EuCo2As2 (I4/mmm), (101) surface plane, 7.4 Å slab
functional: DFT (PBEsol)
largest local spin magnetic moment μ_spin: 6.523 μB

Mg2Cd2ZnTe5 (Cm)
functional: HSE03
calculated largest energy gap near the Fermi level: 1.998 eV
calculated HOMO-LUMO gap: 1.998 eV

MnP-type PtSi, aluminum dopant on a silicon site (Al_Si), with 25% aluminum
functional: revPBE
mean density of states in a window of roughly ±0.4 eV centred on EF: 0.224 states/eV per atom

Zn2InAl3O8 (Cm)
functional: HSE06 hybrid DFT
calculated largest energy gap near the Fermi level: 3.860 eV
calculated HOMO-LUMO gap: 3.860 eV

Pb2SSe (P4/mmm)
functional: PET-OMat-S (machine-learned potential)
cell volume per atom: 28.6 Å3/atom

Al7InN8 (P3m1)
functional: r2SCAN+D3(BJ)
remark: doubtful: it includes the strain energy of another functional's geometry
excess enthalpy over a mechanical mixture of P63mc InN and P63mc AlN: 38.87 meV/atom

GeSiN2O (Cm), neutral germanium vacancy (V_Ge), biaxially strained by -1.5% in the (001) plane (ordered-cell indices), supercell of 35 atoms
functional: r2SCAN meta-GGA
remark: doubtful
total magnetization of the cell: 2 μB
largest local spin magnetic moment μ_spin: 0.591 μB

TaNbW2 (C2/c), (001) surface, 4.6 Å film
functional: DFT (PBE)
specific surface energy: 2.75 J m-2